compound  space group  case  method  remark  result
carborundum  P6_3mc, #186  C-site S impurity at the basal 90° Shockley partial dislocation with Si core, 4H polytype, Burgers vector 1/3⟨1-100⟩, line along ⟨11-20⟩, glide plane (0001), core structure: glide set, with the double-period reconstruction, one defect per 12.3 Å of line  r2SCAN  this method missed its lab check in Si  segregation energy to the dislocation for charge state +2, sign chosen so that positive means attraction 1.32 eV; segregation energy to the dislocation for charge state +1, sign chosen so that positive means attraction 1.35 eV; segregation energy to the dislocation for charge state 0, sign chosen so that positive means attraction 1.52 eV
Si  Fd-3m  interstitial B at the Lomer edge dislocation, Burgers vector 1/2⟨110⟩, line along ⟨110⟩, glide plane (001), core structure: 5/7 ring, one defect per 15.4 Å of line  r2SCAN  this method missed its lab check; the crystal between the cell's cores is strongly sheared  Eb to the dislocation (Eb > 0 attractive), EF − E_VBM = 0.21 eV 1.47 eV; Eb to the dislocation (Eb > 0 attractive), EF − E_VBM = 0.54 eV 2.09 eV
gallium monoarsenide  F-43m, #216  substitutional C on the As site at a perfect screw dislocation, Burgers vector 1/2⟨110⟩, line along ⟨110⟩, core structure: glide set, reconstructed with a double period, one defect per 16.0 Å of line  r2SCAN  this method missed its lab check in Si  segregation energy to the dislocation for charge state -1, sign chosen so that positive means attraction 0.26 eV
Ge  Fd-3m  interstitial H at the 30° Shockley partial, Burgers vector 1/6⟨112⟩, line along ⟨110⟩, glide plane (111), core structure: glide set, with its core atoms paired along the line, one defect per 16.1 Å of line  HSE06 on r²SCAN geometries  the same calculation in r2SCAN missed its lab check in Si; an electronic state is unsure  Eb to the dislocation (Eb > 0 attractive), EF − E_VBM = 0.11 eV 0.62 eV; Eb to the dislocation (Eb > 0 attractive), EF − E_VBM = 0.61 eV 0.86 eV
molybdenum  Im-3m, #229  Mo_i at the pure screw dislocation, b = (1/2)⟨111⟩,, b = 1/2⟨111⟩, line direction ⟨111⟩, defect spacing of 8.1 Å along the line  RPBE on PBEsol geometries  the same calculation in r2SCAN missed its lab check in other metals; may not be converged with the cell's size  Eb to the dislocation, positive if attractive 2.59 eV